Computed values

pseudomorphic Al on V(100), 2 monolayers by r2SCAN+rVV10 (remark: the slab's magnetism may be an artefact) => work function Φ 4.24 eV, minimum interatomic distance between the first monolayer and substrate V 2.63 Å, atoms-in-molecules (AIM) charge per atom of the first layer -0.10 e, absolute value of the Hirshfeld-projected spin moment per atom, top layer 0.00 Bohr magnetons
low-density a-InGaZnO₄ model with ρ = 5.24 g·cm⁻³, Zn atom (with a share of the trapped electrons; neighbours O at 1.92, 1.95 and 2.41 Å; nearest metal Ga at 2.57 Å; 1.67 Å from the defect) at an O vacancy (charge 0; the missing O was bonded to 1 In, 2 Ga and 1 Zn; nearest metals Zn at 1.7 Å, Ga at 1.8 Å, Ga at 1.9 Å, In at 2.5 Å and Zn at 3.7 Å) by HSE06 ΔSCF on r2SCAN geometries (remark: not checked against measurements; a learned potential made the glass) => ΔBE(Zn 2p) relative to the Zn mean in the defect-free film 0.05 eV
lithium interstitial in amorphous GeO₂, net charge +1, Fermi energy at midgap, cell average over ground-state sites by HSE06 on r2SCAN geometries (remark: not checked against measurements; a learned potential made the glass) => E_sol (ref. free Li atom) -5.19 eV
reaction TiCl₄(AsH₃)⁺(g) → TiCl₃(AsH₃)⁺(g) + Cl(g) by ωB97M-V//ωB97X-D3(BJ) (remark: not checked against measurements) => fragmentation energy at 0 K 1.52 eV
In-Ga-Zn oxide (amorphous, 2:1:3 metal atomic ratio), O atom (of a hydroxyl; neighbours Zn at 1.98 Å (which has 4 O), In at 2.17 Å (4 O), In at 2.21 Å (6 O); H at 1.012 Å; 1.01 Å from the defect) at interstitial H (charge -1; as a hydroxyl; nearest metals Zn at 2.4 Å, Ga at 2.5 Å, In at 2.7 Å, In at 2.7 Å and In at 2.7 Å) by LAK on r2SCAN geometries (remark: such values missed their lab check; a learned potential made the glass; metals trap two of the electrons, and in HSE06 such forms are almost never as stable as charge +1; includes a lasting rearrangement of the glass) => NQCC C_Q for ¹⁷O -3.55 MHz, η_Q 0.35
isolated neutral Na–Si diatomic system, lowest-energy electronic solution found, vs. two non-interacting atoms by scalar-relativistic CCSD(T) (remark: not checked against measurements) => interaction energy at a separation of 0.1 Å 11452.1 eV, interaction energy at a separation of 0.125 Å 8043.7 eV, interaction energy at a separation of 0.15 Å 5944.7 eV, interaction energy at a separation of 0.2 Å 3536.2 eV, interaction energy at a separation of 0.25 Å 2235.1 eV, interaction energy at a separation of 0.3 Å 1479.7 eV
reaction Ru(cymene)(chd)* + O* → Ru(cyclo[C(CH(CH3)2)CHCHC(CH2)CHCH])(chd)* + OH* on Ru(0001), chd: 1,3-cyclohexadiene, cymene: p-cymene by harmonic transition-state theory on optB88-vdW//rev-vdW-DF2 (remark: the same calculation in rev-vdW-DF2 missed its lab check on barriers) => log₁₀(k_1/s⁻¹), forward step, per site with θ = 1 for each adsorbed reactant, T = 200 °C -1.1, log₁₀(k_1/s⁻¹), forward step, per site with θ = 1 for each adsorbed reactant, T = 300 °C 1.4, log₁₀(k_1/s⁻¹), forward step, per site with θ = 1 for each adsorbed reactant, T = 400 °C 3.1, log10 of the reverse rate constant in s⁻¹ at 300 °C, per site at unit coverages -15.8
β-Si₃N₄(0001) surface with 6.0 Cl atoms and 6.0 NH groups per nm², etch step (*N)2(*NH)SiCl + HF(g) + HF(g) → (*N)2(*NH)SiF + HCl(g) + HF(g) (HF replacing Cl, with a second HF as the proton's relay), in-plane cell area of 1.50 nm² by r2SCAN+rVV10 (remark: not checked against measurements) => E_coads (both molecules before reaction, negative when bound) -0.61 eV, reaction energy from separated reactants to separated products -0.63 eV, energy of the adsorbed products relative to the separated reactants -1.13 eV, energy change on desorption of both gaseous product molecules 0.50 eV
hydroxylated alpha-Al₂O₃ (0001) carrying 15.3 × 10¹⁴ bridging OH/cm², band of the bend of OH bonded to two Al (the higher in wavenumber of 2 such; 21 modes per cell), simulation cell of 1.4 nm² by GGA-PBEsol (remark: not checked against measurements) => I_IR per cell (E ⊥ surface) 210 km/mol
CH₃NC(CH₃)NCHO_ads on copper (111) by rev-vdW-DF2 => sum of net atomic Bader charges over the adsorbate -0.55 e, ΔΦ (after minus before adsorption) at one adsorbate per 0.9 nm² -1.58 eV, highest harmonic vibrational frequency of the adsorbate 3072 1/cm
gaseous GaCl2 by PBE0-D3(BJ) => central-atom-to-ligand Ga-Cl distance 2.154 Å, q_IAO of the central Ga 0.58 e, net atomic charge of the central gallium atom by Bader partitioning 1.10 e
CH₃CCH* + O* → CH₂CCH* + OH* step on the (110) surface of W by rev-vdW-DF2 (remark: not checked against measurements) => ΔE_rxn (species adsorbed separately) 1.38 eV
gaseous H3PO4, name: phosphoric acid by B2GP-PLYP-D3(BJ)//ωB97X-D3(BJ) (remark: not checked against measurements; the ion is at best metastable) => adiabatic electron affinity (AEA) -0.04 eV, vertical detachment energy of the anion 0.49 eV
reaction Ni(EtCp)* + H* → Ni* + EtCpH* on Ni-terminated δ-Ni2Si(100) (axes b < a < c), EtCpH: 1-ethylcyclopentadiene by RPBE//rev-vdW-DF2 (remark: this method puts whole depositions too far uphill) => ΔE_rxn (species adsorbed separately) -0.01 eV
gas-phase dissociative ionization e⁻ + Si(vinyl)F3 → Si(vinyl)F2⁺ + F + 2 e⁻ by r2SCAN-D4//ωB97X-D3(BJ) (remark: not checked against measurements) => E_th (thermochemical, 0 K) 14.40 eV
H interstitial in 5:1:3 (In:Ga:Zn) amorphous In-Ga-Zn oxide, Δμ = 0 relative to ½H₂, E_F = CBM, sample 2 with 168 atoms by HSE06 (relaxed in HSE06) (remark: a learned potential made the glass; not checked against measurements) => E_form (q = +1, most stable site) -1.63 eV, E_form at the most stable site (q = -1, hydride only for q = -1) 0.34 eV